Computed values

crystal & symmetry & case & measured & functional & remark & total magnetic moment per atom [μB per atom] \\
\hline
Al3W2V & P4/mmm & on the lattice of Ta3W2V & - & DFT (LDA) & - & 0.20 \\
CoRbF6 & #166 & - & - & hybrid DFT (HSE06) & - & 0.25 \\
TiCoGe & P-62m & -2.4% uniaxial strain along [11-20] & - & optB88-vdW & - & 0.04 \\
Cd2CuAs2O8 & #2 & - & - & hybrid DFT (HSE06) & - & 0.08 \\
CrGa & Cmcm & - & - & DFT (LDA) & - & 0.25 \\
MnCd2I5Cl & #8 & [100] axis strained uniaxially by -1.5% & - & hybrid DFT (HSE06) & - & 0.56 \\
AlGd3O & #115 & - & - & DFT (r2SCAN) & - & 0.00 \\
Pb2CoZnO2Se2 & P3m1 & - & - & hybrid DFT (HSE06) & not the ground state & 0.38 \\
1T-MnSe2 & P-3m1 & +1.5% biaxial strain in the (0001) plane & MnSe2 (P-3m1): saturation moment per atom = 1.3 μB (monolayer, film, approximate, MBE-grown on GaSe-seeded GaAs) & hybrid DFT (HSE06) & - & 1.01 \\
VZr2C2N & #139 & - & - & hybrid DFT (HSE06) & - & 0.20 \\
Ni2CuPt & #123 & - & - & WC & - & 0.26 \\
Mn3LiS4F2 & #164 & - & - & LDA+U & - & 1.20 \\